When cyclo[C(CH2)CHCHCHCH] adsorbed on Sc/Si-terminated ScSi(010) (axes c < a < b) is calculated with optB88-vdW//rev-vdW-DF2 (remark: the same calculation in rev-vdW-DF2 missed its lab check on binding energies), the adsorption Gibbs free energy ΔG_ads(T, p) at T = 200 °C and p = 10 Pa, harmonic approximation is -1.89 eV, the adsorption Gibbs free energy ΔG_ads(T, p) at T = 300 °C and p = 10 Pa, harmonic approximation is -1.62 eV and the adsorption Gibbs free energy ΔG_ads(T, p) at T = 400 °C and p = 10 Pa, harmonic approximation is -1.35 eV.

When NH3 adsorbed on Ru(0001) is calculated with rev-vdW-DF2 (remark: this method missed its lab check on binding energies), the adsorption Gibbs free energy ΔG_ads(T, p) at T = 200 °C and p = 10 Pa, harmonic approximation is -0.06 eV, the adsorption Gibbs free energy ΔG_ads(T, p) at T = 300 °C and p = 10 Pa, harmonic approximation is 0.16 eV and the adsorption Gibbs free energy ΔG_ads(T, p) at T = 400 °C and p = 10 Pa, harmonic approximation is 0.37 eV.

When adsorbed HCl on Co(0001) is calculated with rev-vdW-DF2 (remark: this method missed its lab check on binding energies), the adsorption Gibbs free energy ΔG_ads(T, p) at T = 200 °C and p = 10 Pa, harmonic approximation is 0.70 eV, the adsorption Gibbs free energy ΔG_ads(T, p) at T = 300 °C and p = 10 Pa, harmonic approximation is 0.89 eV and the adsorption Gibbs free energy ΔG_ads(T, p) at T = 400 °C and p = 10 Pa, harmonic approximation is 1.07 eV.

When adsorbed CO on Ir(211) is calculated with RPBE//rev-vdW-DF2 (remark: the same calculation in rev-vdW-DF2 missed its lab check on binding energies), the adsorption Gibbs free energy ΔG_ads(T, p) at T = 200 °C and p = 10 Pa, harmonic approximation is -0.99 eV, the adsorption Gibbs free energy ΔG_ads(T, p) at T = 300 °C and p = 10 Pa, harmonic approximation is -0.77 eV and the adsorption Gibbs free energy ΔG_ads(T, p) at T = 400 °C and p = 10 Pa, harmonic approximation is -0.54 eV.

We ran rev-vdW-DF2 on cyclo[C(CH2)CHCHCHCH] adsorbed on Rh(211) (remark: this method missed its lab check on binding energies) and found that its adsorption Gibbs free energy ΔG_ads(T, p) at T = 200 °C and p = 10 Pa, harmonic approximation is -2.33 eV, its adsorption Gibbs free energy ΔG_ads(T, p) at T = 300 °C and p = 10 Pa, harmonic approximation is -2.04 eV and its adsorption Gibbs free energy ΔG_ads(T, p) at T = 400 °C and p = 10 Pa, harmonic approximation is -1.76 eV.

When surface-bound SiHCl3 on PtSi (011) in the b < a < c axis setting, Si-terminated is calculated with optB88-vdW//rev-vdW-DF2 (remark: the same calculation in rev-vdW-DF2 missed its lab check on binding energies), the adsorption Gibbs free energy ΔG_ads(T, p) at T = 200 °C and p = 10 Pa, harmonic approximation is 0.70 eV, the adsorption Gibbs free energy ΔG_ads(T, p) at T = 300 °C and p = 10 Pa, harmonic approximation is 0.93 eV and the adsorption Gibbs free energy ΔG_ads(T, p) at T = 400 °C and p = 10 Pa, harmonic approximation is 1.16 eV.

We ran rev-vdW-DF2 on TiCpCl3 adsorbed on N/Ti-terminated TiN(100) (remark: this method missed its lab check on binding energies) and found that its adsorption Gibbs free energy ΔG_ads(T, p) at T = 200 °C and p = 10 Pa, harmonic approximation is -0.60 eV, its adsorption Gibbs free energy ΔG_ads(T, p) at T = 300 °C and p = 10 Pa, harmonic approximation is -0.33 eV and its adsorption Gibbs free energy ΔG_ads(T, p) at T = 400 °C and p = 10 Pa, harmonic approximation is -0.07 eV.

When CpH adsorbed on Mo(321) is calculated with r2SCAN+rVV10//rev-vdW-DF2 (remark: the same calculation in rev-vdW-DF2 missed its lab check on binding energies), the adsorption Gibbs free energy ΔG_ads(T, p) at T = 200 °C and p = 10 Pa, harmonic approximation is -1.65 eV, the adsorption Gibbs free energy ΔG_ads(T, p) at T = 300 °C and p = 10 Pa, harmonic approximation is -1.37 eV and the adsorption Gibbs free energy ΔG_ads(T, p) at T = 400 °C and p = 10 Pa, harmonic approximation is -1.10 eV.

We ran RPBE//rev-vdW-DF2 on CH3Cl adsorbed on the Si-terminated HfSi(210) surface (b < c < a) (remark: the same calculation in rev-vdW-DF2 missed its lab check on binding energies) and found that its adsorption Gibbs free energy ΔG_ads(T, p) at T = 200 °C and p = 10 Pa, harmonic approximation is 0.87 eV, its adsorption Gibbs free energy ΔG_ads(T, p) at T = 300 °C and p = 10 Pa, harmonic approximation is 1.08 eV and its adsorption Gibbs free energy ΔG_ads(T, p) at T = 400 °C and p = 10 Pa, harmonic approximation is 1.30 eV.

We ran rev-vdW-DF2 on HI adsorbed on Si-terminated MnP-type RhSi(011) (axes b < a < c) (remark: this method missed its lab check on binding energies; some starts fell apart, so it may be short-lived) and found that its adsorption Gibbs free energy ΔG_ads(T, p) at T = 200 °C and p = 10 Pa, harmonic approximation is 0.59 eV, its adsorption Gibbs free energy ΔG_ads(T, p) at T = 300 °C and p = 10 Pa, harmonic approximation is 0.80 eV and its adsorption Gibbs free energy ΔG_ads(T, p) at T = 400 °C and p = 10 Pa, harmonic approximation is 1.01 eV.

When [Al(CH3CH(CH2)CH3)2Br] adsorbed on the Al3Sc(111) slab with both Al and Sc in its terminating layer is calculated with r2SCAN+rVV10//rev-vdW-DF2 (remark: the same calculation in rev-vdW-DF2 missed its lab check on binding energies), the adsorption Gibbs free energy ΔG_ads(T, p) at T = 200 °C and p = 10 Pa, harmonic approximation is -0.52 eV, the adsorption Gibbs free energy ΔG_ads(T, p) at T = 300 °C and p = 10 Pa, harmonic approximation is -0.22 eV and the adsorption Gibbs free energy ΔG_ads(T, p) at T = 400 °C and p = 10 Pa, harmonic approximation is 0.08 eV.

When Al(CH3)2Br(ads) on Al3Ta(110) with Al termination is calculated with optB88-vdW//rev-vdW-DF2 (remark: the same calculation in rev-vdW-DF2 missed its lab check on binding energies), the adsorption Gibbs free energy ΔG_ads(T, p) at T = 200 °C and p = 10 Pa, harmonic approximation is -0.12 eV, the adsorption Gibbs free energy ΔG_ads(T, p) at T = 300 °C and p = 10 Pa, harmonic approximation is 0.16 eV and the adsorption Gibbs free energy ΔG_ads(T, p) at T = 400 °C and p = 10 Pa, harmonic approximation is 0.44 eV.

We ran rev-vdW-DF2 on SiBr2Cl2(ads) on Mo5Si3(110) with Si termination (remark: this method missed its lab check on binding energies) and found that its adsorption Gibbs free energy ΔG_ads(T, p) at T = 200 °C and p = 10 Pa, harmonic approximation is 0.83 eV, its adsorption Gibbs free energy ΔG_ads(T, p) at T = 300 °C and p = 10 Pa, harmonic approximation is 1.09 eV and its adsorption Gibbs free energy ΔG_ads(T, p) at T = 400 °C and p = 10 Pa, harmonic approximation is 1.34 eV.

We ran r2SCAN+rVV10//rev-vdW-DF2 on SiF3I adsorbed on Ni/Si-terminated NiSi(111) (remark: the same calculation in rev-vdW-DF2 missed its lab check on binding energies) and found that its adsorption Gibbs free energy ΔG_ads(T, p) at T = 200 °C and p = 10 Pa, harmonic approximation is 0.78 eV, its adsorption Gibbs free energy ΔG_ads(T, p) at T = 300 °C and p = 10 Pa, harmonic approximation is 1.02 eV and its adsorption Gibbs free energy ΔG_ads(T, p) at T = 400 °C and p = 10 Pa, harmonic approximation is 1.26 eV.

When the cyclo[CH(SiH3)CHCHCHCH] ring adsorbed on Si-terminated IrSi(011) (b < a < c setting) is calculated with r2SCAN+rVV10//rev-vdW-DF2 (remark: the same calculation in rev-vdW-DF2 missed its lab check on binding energies; some starts fell apart, so it may be short-lived), the adsorption Gibbs free energy ΔG_ads(T, p) at T = 200 °C and p = 10 Pa, harmonic approximation is -0.61 eV, the adsorption Gibbs free energy ΔG_ads(T, p) at T = 300 °C and p = 10 Pa, harmonic approximation is -0.31 eV and the adsorption Gibbs free energy ΔG_ads(T, p) at T = 400 °C and p = 10 Pa, harmonic approximation is -0.02 eV.

We ran RPBE//rev-vdW-DF2 on TiBr4(ads) on Al3Ti(110) with Al termination (remark: the same calculation in rev-vdW-DF2 missed its lab check on binding energies; the program warned about an electronic state) and found that its adsorption Gibbs free energy ΔG_ads(T, p) at T = 200 °C and p = 10 Pa, harmonic approximation is 0.36 eV, its adsorption Gibbs free energy ΔG_ads(T, p) at T = 300 °C and p = 10 Pa, harmonic approximation is 0.63 eV and its adsorption Gibbs free energy ΔG_ads(T, p) at T = 400 °C and p = 10 Pa, harmonic approximation is 0.90 eV.